Calculated properties

Compound & Space group & System & Theory & Remark & Result & lab value \\
\hline
SiTe2 & - & 2D sheet, two layers, parallel, Te over a deeper Te & PBE+D3(BJ) & - & WF 4.72 eV & - \\
α-SnO & P4/nmm, #129 & - & PBE+D3(BJ) & - & ΔH_f -1.37 eV per atom & formation enthalpy = -286 kJ/mol (tetragonal) \\
Bi2Te3 & - & 2D sheet, two layers, parallel, Te over Te & LDA & - & EA 4.62 eV & - \\
ordered W0.5Mo0.5SeTe & P3m1, #156 & - & PBEsol & - & theoretical VBM–CBM gap 0.69 eV & - \\
CuAu-ordered Ga0.5In0.5P & P-4m2, #115 & - & HSE06@PBE & - & theoretical VBM–CBM gap 1.48 eV & Ga0.5In0.5P (phase not stated): band gap = 1.8 eV \\
GaTe & - & 2D sheet & PBE+D3 & - & ΔH_f -0.31 eV per atom & - \\
TaS2 & - & 2D sheet, two layers, turned 180°, S over S & r2SCAN+rVV10 & - & WF 5.15 eV & - \\
PbCl2 & - & sheet & PBEsol & - & EA 4.34 eV & - \\
ordered Si0.5Ge0.5 & Pmma, #51 & 2 + 2 superlattice & PBE & - & mean atomic volume 22.1 Å³/atom & - \\
ordered MgSn0.5Ge0.5O3 & Cm, #8 & 1 + 1 superlattice & PBE & doubtful: it includes the strain energy of another functional's geometry & ΔH_f -1.94 eV per atom & - \\
ordered Hf0.5Zr0.5N & P-6m2, #187 & - & r²SCAN & doubtful: it includes the strain energy of another functional's geometry & ΔH_f -1.96 eV per atom & - \\
ScAlN2 & P3m1 & - & GW (G0W0@PBE) & - & theoretical VBM–CBM gap 4.27 eV & - \\
InAl2N2Sb & Imm2, #44 & - & revTPSS & - & N(E) within ~0.4 eV of E_F 0.173 states/eV per atom & - \\
RuCo4 & C2/m, #12 & - & optB86b-vdW & - & magnetic moment per atom 0.93 Bohr magnetons per atom & - \\
TiCrN2 & P4/nmm, #129 & 4 + 4 superlattice & PBE & not the ground state; doubtful: it includes the strain energy of another functional's geometry & ΔH_f -1.03 eV per atom & - \\
InBiPBr & - & 2D sheet, two layers, turned 180°, Bi over P & LDA & doubtful & WF 5.43 eV & - \\
ordered W0.5Mo0.5PAs & Cm, #8 & - & PBEsol & - & N(E) within ~0.4 eV of E_F 0.228 states/eV per atom & - \\
LiCdB2 & P-3m1, #164 & 2 + 2 superlattice & PBE & doubtful: it includes the strain energy of another functional's geometry & ΔH_f 0.22 eV per atom & - \\
TiAl & P4/nmm & 2 + 2 superlattice & PBEsol & - & N(E) within ~0.4 eV of E_F 0.901 states/eV per atom; direction-averaged Drude plasma frequency 4.433 eV; ab-plane unscreened plasma frequency 4.506 eV; ħω_p,c 4.285 eV; directionally averaged resistivity–mean free path product 10.47 10⁻¹⁶ Ω m²; ρλ perpendicular to the c-axis 9.864 10⁻¹⁶ Ω m² & - \\
C & - & 2D sheet, two layers, parallel, C over C & LDA & - & WF 4.65 eV & - \\
cubic CsSnBr3 & Pm-3m, #221 & - & r²SCAN & - & mean atomic volume 39.4 Å³/atom & - \\
Ti2MoWCN & Imm2, #44 & 1 + 1 superlattice & PBE & - & ΔH_f -0.60 eV per atom & - \\
ordered Cs0.25K0.75CdSb & P2/m, #10 & - & PBEsol & doubtful: it includes the strain energy of another functional's geometry & ΔH_f -0.35 eV per atom & - \\
ordered Al0.5Ga0.5BP2 & P3m1, #156 & 2 + 2 superlattice & PBEsol & - & crystallographic density D_x 3.208 g cm⁻³; average nearest-neighbor distance 2.077 Å; a-axis length 3.488 Å; c-axis lattice parameter 23.80 Å; avg. distance from Ga to its 4 NNs 2.268 Å; avg. distance from Al to its 4 NNs 2.290 Å & - \\
Cs2CdPbBr3Cl3 & R3m & 1 + 1 superlattice & PBEsol & - & ΔH_f -1.46 eV per atom & - \\
SnPbSeS & P4/mmm, #123 & - & SCAN & doubtful: it includes the strain energy of another functional's geometry & ΔH_f -0.49 eV per atom & - \\
ordered Cd0.25Hg0.25Zn0.5Se0.5Te0.5 & Pmm2, #25 & 2 + 2 superlattice & rev-vdW-DF2 & - & mean atomic volume 29.6 Å³/atom & - \\
Ti2W2CN & Imm2, #44 & - & PET-OMAD-S (machine-learned potential) & - & mean atomic volume 12.2 Å³/atom & - \\
BiTeF & P63mc & - & GW (G0W0@PBE) & doubtful: differences from other cells or methods may come from unequal k-meshes, smearings or other settings & theoretical VBM–CBM gap 1.73 eV & - \\
Zn2PBr & P3m1 & - & PET-OMat-S+D3(BJ) (machine-learned potential) & - & compression modulus 34 GPa & - \\
YScO3 & P-3m1, #164 & 2 + 2 superlattice & r²SCAN & - & directional harmonic mean hole mass ⟨1/m_h*⟩⁻¹ 1.259 mₑ & - \\
Yb2RbTlS2Se2 & R3m, #160 & 1 + 1 superlattice & r²SCAN & - & mean atomic volume 27.4 Å³/atom & - \\